Al2SiTe (#122), (110)-oriented surface, 6.3 Å slab by optB88-vdW (remark: doubtful: the gap is so narrow that the bands may be crossed or inverted) -> theoretical band gap 0.1 eV
TiSn2O6 (#136), N atom occupying an O lattice site (site 2 of 2), substituted fraction x = 1/24 by r2SCAN -> net spin moment of the cell 1 μB, largest spin moment on one atom 0.755 μB
Cs2OsCl5Br (#107), (100)-oriented surface, 7.3 Å slab by PBEsol -> work function 5.2 eV
zirconium tritelluride, 2D form by PBEsol (remark: doubtful) -> work function 4.9 eV
BiAsS3 (#62) by PBEsol -> bulk modulus 33 GPa
AgInHfS3 (#63) by PET-OMat-S (machine-learned potential) -> lowest optical phonon at the zone centre (negative if imaginary) 15.75 cm⁻¹
Hf2CN (#129), (110)-oriented surface, 9.1 Å slab by HSE06 (remark: doubtful) -> work function 2.7 eV
Mg3Rh3In (R-3m) by LAK (remark: doubtful: it includes the strain energy of another functional's geometry) -> formation energy -0.5 eV per atom
TaNb2W13 (#38) by MACE-MPA-0 (machine-learned potential) -> volume 16 Å³ per atom
CaPt3P (Pm), neutral Pt-on-Ca antisite, 30-atom cell, from the pure elements by SevenNet-l3i5 (machine-learned potential) -> formation energy 3.9 eV
TaVPd10 (C2/m) by r2SCAN -> formation energy -0.3 eV per atom
ordered Ba0.75Sr0.25Au (#229), neutral Au-site vacancy, 32 atoms per supercell by PBEsol -> density of states within about 0.4 eV of the Fermi level 0.707 states/eV per atom
YCuO3 (#62), (100)-oriented surface, 12.4 Å slab by PBEsol+U -> electron affinity 5.5 eV
CsLiI2 (P4/nmm) by AM05 -> theoretical widest gap near the Fermi level 3.754 eV, theoretical gap between filled and empty levels 3.754 eV
Ni5AlAs (P4/mmm) by r2SCAN -> lattice constant a 3.616 Å, lattice constant c 6.341 Å
Ni5Al3 (Cmmm) by PBEsol+DMFT -> largest lasting moment of a d shell in the paramagnet 0.073 μB, largest instantaneous moment of a d shell 0.989 μB, mass enhancement of the quasiparticles 1.292